Calculated properties

Ca2Pt3Au4 (space group Fmmm)
functional: r²SCAN
interband ε2 (0.5 eV): 27
interband ε2 (0.75 eV): 52
interband ε2 (1 eV): 46
interband ε2 (1.25 eV): 32
interband ε2 (1.5 eV): 29
interband ε2 (2 eV): 19

Rh2PdInB (space group #123)
functional: r²SCAN
nearest neighbours (Rh–B): 2.06 Å
nearest neighbours (Pd–B): 2.08 Å
nearest neighbours (Pd–In): 2.91 Å